Calculated properties

formula	space group	functional	result
LiSn₂O₃(OH)₃	#1	r2SCAN+rVV10	theoretical density 4.77 g/cm^3; cohesive energy Ec 4.36 eV atom⁻¹
Ta₂NbW₆Os(110) slab	#123	r2SCAN	γ_surf 3.20 J/m2
MgNi₂O₃	#71	HSE06	calculated band gap 4.87 eV
Sr₂SF₂(011̄1) slab	#164	band alignment in G0W0 (on r2SCAN's bands)	ionisation energy of the most stable surface (G₀W₀) 6.42 eV; G0W0 electron affinity of the most stable surface 0.70 eV